Computed values

## substitutional Se on the site of a threefold N with three Ga neighbours, near an interface of Si$_{3}$N$_{4}$ on polar GaN, 1.1 Å into the GaN from interface 2, the N face, (000-1), of GaN against Si3N4
r2SCAN meta-GGA results
remark: one site in one model; shallow levels aren't counted; the defect moves or rebonds away from this site; its depth differs with its charge
stable charge state q at E$_{F}$ = E$_{V}$ (GaN): 2 e
stable charge state at the CBM of GaN: 0.00 e

## C on Ga's site with added H near the interface of SiO2 on the polar faces of GaN, 3.7 Å into the GaN from interface 1, the Ga face, (0001), of GaN against SiO2
r2SCAN meta-GGA results
remark: one site in one model; shallow levels aren't counted; the passivant doesn't stay bonded at the defect
stable charge state q at E$_{F}$ = E$_{V}$ (GaN): 2 e
stable charge state at the CBM of GaN: 0.00 e

## near-interface V_O–H defect in the Al$_{2}$O$_{3}$/GaN(0001) stack, 1.1 Å into the amorphous Al2O3 from interface 2, the N face, (000-1), of GaN against Al2O3
HSE06 hybrid DFT results
remark: one site in one model; shallow levels aren't counted; the passivant doesn't stay bonded at the defect; the defect moves or rebonds away from this site; includes a wider rearrangement of the stack; its depth differs with its charge
stable charge state q at E$_{F}$ = E$_{V}$ (GaN): 3 e
stable charge state at the CBM of GaN: 1 e